Calculated properties

ωB97M-V//ωB97X-D3(BJ) run on gas-phase ion-pair formation e⁻ + GaHMe2 → GaHMe⁺ + CH3⁻ + e⁻ (remark: not checked against measurements) finished: thermochemical reaction threshold ΔE(0 K) = 9.56 eV
ωB97M-V/C-PCM//B3LYP-D4 with no outer waters and a literature proton hydration energy run on aqueous half-reaction [Ru(NH3)3(H2O)3]³⁺ + e⁻ ⇌ [Ru(NH3)3(H2O)3]²⁺ (remark: the same calculation in ωB97M-V/SMD missed its lab check) finished: standard reduction potential E° versus the standard hydrogen electrode = 1.14 V
TASK on r²SCAN+rVV10 geometries run on 2H-phase MoSe2 (P63/mmc) with 2.08% As-for-Se substitution (dopant concentration 6.7×10²⁰ cm⁻³), layered bulk, periodic dopants (q = 0), undoped r2SCAN+rVV10 cell, w/o SOC (remark: not checked against measurements) finished: energy of the conduction valley at 0.25 of the way from K to H relative to the band edge (undoped host) = 0.032 eV, change on doping in the energy of the conduction valley at 0.25 of the way from K to H relative to the band edge = -0.002 eV, depth of the valence valley at K below the valence band edge (undoped host) = 0.330 eV, change on doping in the depth of the valence valley at K below the valence band edge = -0.028 eV
DFT-PBEsol run on wurtzite Al0.67Sc0.33N with 8.33% Y on the cation sublattice, (0001) layer biaxially strained by +3%, one Al28Sc16Y4N48 quasirandom cell, no configurational averaging (remark: not checked against measurements) finished: unit-cell parameter a = 3.433 Å, cell parameter c = 4.719 Å
r²SCAN on PBEsol geometries run on W in Im-3m, 1/2⟨111⟩ screw dislocation with an N interstitial, 1/2⟨111⟩ dislocation, line along ⟨111⟩, one defect every 8.2 Å along the dislocation (remark: this method missed its lab check) finished: defect–dislocation binding energy, positive for attraction = 1.74 eV
LAK on r²SCAN geometries run on amorphous In-Ga-Zn oxide (In:Ga:Zn = 3:2:1), In atom (bonded to 6 O; 3.69 Å from the defect) at an O vacancy holding one H (charge +1; as H on metal; the missing O was bonded to 3 In and 1 Ga; nearest metals In at 1.9 Å, In at 2.2 Å, In at 2.6 Å, Ga at 2.7 Å and In at 3.8 Å) (remark: such values missed their lab check, which had only other elements; a learned potential made the glass) finished: ¹¹⁵In quadrupolar coupling constant C_Q = 138 MHz
B2GP-PLYP-D3(BJ)//ωB97X-D3(BJ) run on gas-phase EI fragmentation S2F2 + e⁻ → [SF]⁺ + SF + 2e⁻, parent molecule: disulfur difluoride (remark: not checked against measurements) finished: thermochemical reaction threshold ΔE(0 K) = 13.26 eV
ωB97M-V/SMD//B3LYP-D4 run on Si-Si bond cleavage in Si(OH)3-SiH3 (a cluster model of silicon) by HCl in aqueous solution, associative alternative to the most favorable pathway found, 1 M etchant as a preformed complex, 3 added explicit waters (remark: this method missed its lab check) finished: overall free-energy barrier ΔG‡ (25 °C, largest climb from the reactants or any earlier minimum) = 123.5 kJ mol⁻¹
DD-RSH-CAM run on t-HfO2, K substituting for Hf (remark: this charge state isn't settled) finished: d_min(K–O), q = +1 = 2.35 Å, off-center displacement of K (charge state +1) = 0.12 Å, d_min(K–O), q = 0 = 2.32 Å, off-center displacement of K (charge state 0) = 0.18 Å, d_min(K–O), q = -3 = 2.45 Å, off-center displacement of K (charge state -3) = 0.00 Å
r²SCAN + Boltzmann transport run on Al/Ni-terminated D513 Ni2Al3(10-10) with a flat, clean surface, terminated with the top layer 1.16 Å above the next (Al/Ni) layer, (1×1) surface cell (remark: this method missed its lab check on pure metals) finished: degree of diffuse electron scattering, 1 - p (0 when purely specular) = 0.141, surface-scattering contribution to the resistivity–thickness product per surface, thick-film limit, averaged over current directions = 4.39 μΩ cm nm, thickness-normalized surface resistivity contribution, Δρ·t per surface, thick film, [1-210] current direction = 2.10 μΩ cm nm, thickness-normalized surface resistivity contribution, Δρ·t per surface, thick film, [0001] current direction = 6.68 μΩ cm nm, degree of diffuse electron scattering 1 - p without relaxation (0 when purely specular) = 0.159, slope of film resistivity versus inverse thickness per surface, thick-film limit, if surface scattering were fully diffuse = 31.02 μΩ cm nm
r²SCAN+rVV10 on r²SCAN geometries run on an extra Mo atom in amorphous Nb2O5, charge +1, Fermi level at mid-gap, mean over cells' lowest sites (remark: not checked against measurements; a learned potential made the glass) finished: solution energy with bulk molybdenum as the reference state = -0.74 eV, solution energy relative to a free Mo atom = -6.72 eV
PBEsol ΔSCF on r²SCAN geometries run on tungstenite (WS2) in P6_3/mmc, complex formed by a vacant S site and N substituting for S, 2H polytype, at the measured lattice, charge -1, atom: W with 1 N at 1.99 Å and 4 S at 2.39 to 2.41 Å, 2.0 Å from the defect (remark: such values missed their lab check, which had only other elements) finished: W 4f binding energy shift with respect to the pristine bulk = -0.50 eV
DFT (r2SCAN) run on non-crystalline In–Ga–Zn oxide with [In]:[Ga]:[Zn] = 2:1:1, In atom (bonded to 6 O; 3.62 Å from the defect) at interstitial H (charge +1; as a hydroxyl; nearest metals In at 2.6 Å, In at 2.8 Å, In at 2.8 Å, In at 3.0 Å and Ga at 3.1 Å) (remark: not checked against measurements; a learned potential made the glass; without the cell's charged background, about 0.2 eV higher per unit of positive charge; with the core hole its sign may differ) finished: initial-state chemical shift of the In 1s binding energy from its mean in the defect-free film = -0.39 eV, defect-induced initial-state shift in the In 1s binding energy of the same atom = 0.09 eV
HSE06 ΔSCF on r²SCAN+rVV10 geometries run on clean Si(100)-p(2×2) with buckled dimers, C atom (bonded to 3 H and Si; one of 3 alike) of intact adsorbed SiHMe3, surface coverage 0.85 nm⁻² (remark: not checked against measurements) finished: core-level C 1s binding-energy shift (relative to C bonded to 3 H and Si in gaseous SiHMe3) = -0.37 eV
r²SCAN on r²SCAN+rVV10 geometries run on OH-terminated amorphous InGaZnO4 (6.9 OH nm⁻²), C atom (in C4H10Al; bonded to 2 H, C and Al; C-C 1.54 Å, C-Al 2.01 Å) of reacted AlEt3 (split into C4H10Al (on O) and C2H5 (on Ga)), surface coverage 0.86 nm⁻² (remark: one small patch, and a learned potential made the glass; the surface is metastable, as it has a lower form; other products may be lower) finished: Bader atomic charge q(C) in the electronic ground state = -0.55 e, Bader charge on C in the core-hole state, including the charge of the hole = -1.26 e, Bader electrons gained by the adsorbate upon core-hole creation (overestimates the charge transfer) = 0.11
PBEsol on HSE06 geometries run on α-quartz SiO2 in P3221, B on Si's site next to N on O's site, charge +1, spin 1/2, about C1 symmetry, nucleus: O with 1 B at 1.33 Å and 1 Si at 1.64 Å, 2.44 Å from the atom with the most spin finished: ¹⁷O A_iso = -2.39 MHz, ¹⁷O dipolar hyperfine coupling T (A∥ = a_iso + 2T) = -5.57 MHz, quadrupolar coupling constant χ of oxygen-17 = -5.26 MHz, local spin population from Voronoi analysis = 0.031 electrons
r²SCAN with HSE06 band edges run on ordered Ga0.125Al0.875N in Cm, P substituting for Ga, chemically ordered alloy, elemental reservoirs (Δμ_i = 0 for all species) (remark: not checked against measurements) finished: defect formation energy with E_F halfway between the VBM and CBM = 1.27 eV, equilibrium charge state for a mid-gap Fermi level = 2 e
RPBE//rev-vdW-DF2 run on dissociation of adsorbed Mo(NH2)I3 into adsorbed Mo(NH)I3 and H on Mo/N-terminated β-Mo2N(001) (remark: the program warned about an electronic state; close to its periodic image, so may depend on the cell's size) finished: energy barrier for the surface reaction from the adsorbed initial state = 1.29 eV
DFT (r2SCAN) run on non-crystalline In–Ga–Zn oxide with [In]:[Ga]:[Zn] = 3:1:2, O atom (bonded to 2 In and 2 Zn at 1.94 to 2.18 Å), quenched, defect-free, sample ID 1 (remark: such values missed their lab check; a learned potential made the glass) finished: ¹⁷O quadrupolar coupling constant C_Q = 2.13 MHz, quadrupolar asymmetry parameter η_Q = 0.77
ωB97M-V/SMD//B3LYP-D4 run on the aqueous cleavage of the Si-N bond of Si(NH2)(OH)2-NHSiH3 (a cluster model of silicon nitride) by water (helped by H3PO4), 3 further explicit waters, etchant at 1 mol/L, associative path (remark: this method missed its lab check) finished: Gibbs free energy of the reactant complex relative to the separated reactants at 25 °C = -13.5 kJ mol⁻¹, Gibbs free energy of the first transition state (Si-O bond formation) relative to the separated reactants at 25 °C = 15.7 kJ mol⁻¹, Gibbs free energy of the first intermediate (adduct) relative to the separated reactants at 25 °C = -6.3 kJ mol⁻¹, G(TS2) − G(separated reactants) for H transfer at 25 °C = 6.1 kJ mol⁻¹, second-intermediate free energy referenced to the free reactants (adduct, 25 °C) = 1.9 kJ mol⁻¹, TS3 free energy referenced to the free reactants (H transfer, 25 °C) = 7.1 kJ mol⁻¹
DFT (LDA) run on 4L MoS2 (AbA/BcB/CbC/BcB), anion positions in capital letters, lowest atomic plane first (remark: not checked against measurements) finished: interlayer distance between the facing atomic planes of layers 1 and 2 from the bottom = 2.893 Å, interlayer distance between the facing atomic planes of layers 2 and 3 from the bottom = 2.928 Å, interlayer distance between the facing atomic planes of layers 3 and 4 from the bottom = 2.925 Å
DD-r²SCAN run on monoclinic ZrO2 in P2_1/c, Os substituting for Zr, net magnetization 1 μB (q = -1), 0 μB (q = -2) (remark: such values missed their lab check) finished: Franck–Condon relaxation energy in charge state -1 after a vertical transition from charge state -2 = 1.18 eV, S_HR in charge state -1, from the geometry of charge state -2 = 36, effective harmonic phonon energy of the q = -1 potential energy curve in the -1/-2 configuration coordinate diagram = 27 meV, Franck–Condon relaxation energy in charge state -2 after a vertical transition from charge state -1 = 0.97 eV, S_HR in charge state -2, from the geometry of charge state -1 = 34, effective harmonic phonon energy of the q = -2 potential energy curve in the -1/-2 configuration coordinate diagram = 23 meV
ωB97M-V//ωB97X-D3(BJ) run on gas-phase ion-pair formation e⁻ + InBr3(thf) → InBr3⁻ + THF⁺ + e⁻, thf: tetrahydrofuran (remark: not checked against measurements) finished: thermochemical reaction threshold ΔE(0 K) = 7.91 eV
transition-state theory with Eckart tunneling on r²SCAN-D4//ωB97X-D3(BJ) run on gas-phase oxygen transfer Rh(acac) + N2O → RhO(acac) + N2, acac: acetylacetonate (remark: the same calculation in ωB97M-V missed its lab check on rates; a ground state's spin is unsure) finished: log10 k_HPL at 100 °C (k in cm³/molecule/s) = -12.9, log10 k_HPL at 200 °C (k in cm³/molecule/s) = -13.1, log10 k_HPL at 300 °C (k in cm³/molecule/s) = -13.3, log10 k_HPL at 400 °C (k in cm³/molecule/s) = -13.3
optB88-vdW//rev-vdW-DF2 run on breakdown of CH2C(O)O already adsorbed on ruthenium (0001) into CH2* and CO2* (remark: the same calculation in rev-vdW-DF2 missed its lab check) finished: energy barrier for the surface reaction from the adsorbed initial state = 1.19 eV
ωB97M-V/C-PCM//B3LYP-D4 run on transformation of Si(NH2)3(NHSiH3) plus H2O into NH3 plus Si(OH)(NH2)2(NHSiH3) under aqueous conditions, undissociated species, c = 1 mol/L, pure H2O as implicit solvent only (remark: checked against only a few measurements) finished: free energy of reaction ΔG_r (T = 25 °C) = -55.9 kJ mol⁻¹
ωB97X-D3(BJ) run on gaseous Rh(NMe2)2, name: bis(dimethylamido)rhodium finished: q_Hirshfeld(Rh) = 0.26 e, Hirshfeld charge on each NMe2 ligand = -0.13 e, Hirshfeld spin on Rh = 0.91, Hirshfeld spin on each dimethylamide ligand = 0.04
r²SCAN-D4//ωB97X-D3(BJ) run on gaseous IrF2(NH2), name: amidodifluoroiridium finished: triplet energy relative to the singlet (without ZPE) = 0.09 eV
transition-state theory on r²SCAN+rVV10 run on pristine TiN(100), MoOCl4 adsorbed on a full inhibitor layer of pyridine (bound by pyridine → C5H4N* + ½ H2; 4.5 per nm²), simulation cell cross-section 1.78 nm² (remark: not checked against measurements; each molecule is taken to wait as the bound ion; the adsorbed precursor is ionized, so this holds only at about one per cell; with estimated vibrations) finished: Arrhenius activation energy for molecular desorption (400 °C) = 2.63 eV, log10 of the prefactor of molecular desorption in s⁻¹ at 400 °C = 16.6, base-10 logarithm of the rate constant for desorption of the intact molecule in s⁻¹ at 250 °C = -8.7, base-10 logarithm of the rate constant for desorption of the intact molecule in s⁻¹ at 400 °C = -3.1, base-10 logarithm of the rate constant for desorption of the intact molecule in s⁻¹ at 550 °C = 0.5
r²SCAN on r²SCAN+rVV10 geometries run on clean CoSi2(111) with the surface stacking sequence Si/Co/Si, surface Si atom (bonded to H, 3 Co and 3 Si; 0.1 Å below the adsorbate-free surface's top heavy atom) beside reacted SiH3(NEt2) (split into C4H12NSi (on Co and Si) and H (on Co and Si)), surface coverage 0.91 nm⁻² (remark: other products may be lower) finished: Bader atomic charge q(Si) in the electronic ground state = 0.91 e, Bader charge on Si in the core-hole state, including the charge of the hole = -0.22 e
PBE0-D3(BJ)/SMD//B3LYP-D4 with no outer waters run on substitution of C6H12NO4⁻ for H2O in aqueous [Al(H2O)6]³⁺ to form [Al(C6H13NO4)(OH)(H2O)4]²⁺, ligand, in any protonation state: bicinate (remark: the same calculation in ωB97M-V/SMD missed its lab check; the method's mean absolute error on like measurements is 8.8 log units) finished: lg K for complex formation at 25 °C = 20.2
r²SCAN on r²SCAN+rVV10 geometries run on hydrogenated silicon-rich silicon nitride (SRN, a-SiN:H, H atomic fraction 13%) represented by Si52N56H16, reaction Si-N + NH3 → Si-NH2 + H-N of one molecule with one Si-N bond, one representative bond, length 1.71 Å, reacting Si center with 1 H and 3 N neighbors, departing N with 3 Si at 115° and 118° relative to the bond (remark: barely checked against measurements; the glass is a bond-switching model; other bonds change too; probably about 0.2 eV too low, to judge by coupled cluster on molecules; includes the molecule's move from another atom, where it may react more easily; the attacked bond doesn't fully break) finished: barrier to reaction from the molecule's energetically most favourable state beside the bond = 2.37 eV